At the DFT-r2SCAN level, the (001) face of TaPt3Ni (space group C2/c, no. 15) (film thickness 4.4 Å) shows a density of electronic states g(E) within roughly 0.2 eV on either side of the Fermi level of 0.871 states/eV per atom.